TiCo8 in I4/mmm | DFT-PBEsol | magnetic moment 1.15 μB per atom
(110)-oriented tetragonal Fe3Co2 surface in P4/mmm, No. 123, thickness t = 7.9 Å | DFT-PBEsol | magnetic moment 2.28 μB per atom
monoclinic Mn2Ni3 in C2/m, No. 12 | DFT-r2SCAN (remark: doubtful: the cells may be in different spin or electronic states, so their differences needn't come from the stated change) | magnetic moment 1.37 μB per atom
hexagonal CsNiBr3 in P6_3/mmc, No. 194 | DFT-PBEsol | magnetic moment 0.40 μB per atom
tetragonal Cs2MoOCl5 in I4mm, No. 107 | DFT-r2SCAN | magnetic moment 0.11 μB per atom
tetragonal MnReIr8 in P4/m, No. 83 | DFT-r2SCAN | magnetic moment 0.34 μB per atom
tetragonal Cs2VF2Br4 in I4/mmm, No. 139 | LDA+U | magnetic moment 0.11 μB per atom
(110)-oriented CsCl-type UAs surface, thickness t = 14.6 Å | DFT-r2SCAN | magnetic moment 1.48 μB per atom
MnTa2S6 in C2/m, sheet, 2 layers | HSE06+D3(BJ) | magnetic moment 0.11 μB per atom
SrMoF6 in I4/m, (110) surface, 8.7 Å film | AM05 | magnetic moment 0.25 μB per atom
(100)-oriented orthorhombic LiCe2O3H surface in Immm, No. 71, thickness t = 5.2 Å | BEEF-vdW | magnetic moment 0.25 μB per atom
Sc2IrCo in Fm-3m, (110) surface, 11.1 Å film | DFT-r2SCAN | magnetic moment 0.16 μB per atom
(010)-oriented orthorhombic NbCo6Al5 surface in Cmmm, No. 65, thickness t = 18.3 Å | vdW-DF2 | magnetic moment 0.09 μB per atom
(010)-oriented orthorhombic IrF4 surface in Fdd2, No. 43, thickness t = 11.9 Å | DFT-HSE06 | magnetic moment 0.36 μB per atom
(100)-oriented tetragonal NpCu2Ge2 surface in I4/mmm, No. 139, thickness t = 4.0 Å | DFT-r2SCAN | magnetic moment 0.81 μB per atom
orthorhombic Ca3Mg3Ni4O12 in Cmmm, No. 65 | DFT-r2SCAN | magnetic moment 0.18 μB per atom
(001)-oriented B1 PuSb surface, thickness t = 12.3 Å | DFT-PBEsol | magnetic moment 2.52 μB per atom
tetragonal Fe4Co5 in I4/mmm, No. 139 | r2SCAN+rVV10 | magnetic moment 2.29 μB per atom
orthorhombic Co7Cu3 in Amm2, No. 38 | DFT-r2SCAN | magnetic moment 1.26 μB per atom
tetragonal CsCo2S2 in I4/mmm, No. 139 | TM | magnetic moment 0.34 μB per atom
(10-10)-oriented rhombohedral CoSnF6 surface in R-3, No. 148, thickness t = 7.6 Å | DFT-PBEsol | magnetic moment 0.38 μB per atom
Fe6Co5Ni in P-3m1, (10-10) surface, 3.4 Å film | DFT-PBEsol | magnetic moment 2.19 μB per atom
monoclinic TiNbCo16 in C2/m, No. 12 | mBEEF (remark: doubtful) | magnetic moment 1.33 μB per atom
MnFe4PtNi4 in P4mm | DFT-PBEsol | magnetic moment 1.47 μB per atom